Simulation summary

Q: What does HSE06@PBE give for a 2D sheet of 4H-SnSe2 [P63mc] (5 layers thick) (remark: doubtful)?
A: The IP is 6.19 eV.